Calculated properties

| Formula | Symmetry | Functional | Result |
|---|---|---|---|
| α-Al₄SiC₄ | - | HSE06, without spin-orbit coupling | calculated photodiode E_g 1.93 eV |
| Rb3YF6 | Fm-3m | r²SCAN+rVV10 | ρ_calc 3.56 g/cm3; ΔE vs. competing phases 84 meV atom⁻¹; atomization energy per atom 4.75 eV/atom |
| rhombohedral DySbTe₃ | R3m | r²SCAN+rVV10 | ΔH_f -0.87 eV/atom |
| MgNiP2O7 | C2 | r²SCAN+U | magnetization M 0.00 μB/atom |